optB86b-vdW predicts that BiIO6 (R3) has a magnetic moment per atom of 0.00 μB/atom.
r2SCAN+rVV10 gives orthorhombic intermetallic CaAu2 (0 1 0) (Imma) a vacuum work function of 2.62 eV.
HSE06 gives K2SrTa2O7 (I4/mmm) a calculated smallest valence-to-conduction band separation at the same k-point of 4.09 eV.
r2SCAN+rVV10 gives monoclinic TlBiSb2O8 (C2) a magnetic moment per atom of 0.00 μB/atom.
r2SCAN solubility by mass action in a pair-diffusion simulation predicts that Si:P (22 nm, 4×10²⁰ cm⁻³) on Si:In (1×10¹⁸ cm⁻³) annealed for 0.0018 s at 1250 °C has an electrically active surface concentration of 30.5 10¹⁹ cm⁻³.
r2SCAN with independent particles and G0W0's gap, at long wavelengths predicts that SrY2O4 (Fd-3m) (gap: G0W0, wavelength: 589, thickness: 500) has a static refractive index in the independent-particle approximation of 1.80 and a static birefringence Δn (IPA) of 0.000.
PET-MAD, on a structure that it relaxed and DFT didn't predicts that orthorhombic intermetallic MgRhSn (1 0 1) (Pnma) has an E_ads(H) (MLIP relaxation and energy) of -0.80 eV, a MLIP adsorption energy of CO (MLIP-relaxed structure) of -1.99 eV and a MLP-predicted Ead of H minus that of CO on the MLP-relaxed structure of 1.19 eV.
HSE06 predicts that rhombohedral aluminum arsenate (R32) has a calculated smallest valence-to-conduction band separation at the same k-point of 5.29 eV.
HSE06 predicts that orthorhombic Zn2BeS3 (zinc beryllium sulfide) (Imm2) has a calculated smallest valence-to-conduction band separation at the same k-point of 4.19 eV.
r2SCAN+rVV10 gives the (221) surface of YPt3S4 (Pm-3n) an E_surf of 1.02 J m⁻².
r2SCAN+rVV10 predicts that CsGaSe2-mC16 has a calculated density of 4.50 g/cm^3, a ΔE vs. competing phases of 24 meV/atom and an E_coh per atom of 3.46 eV per atom.
HSE06 gives orthorhombic BaCdO2 (barium cadmium oxide) (Pnma) a calculated band gap of 2.28 eV.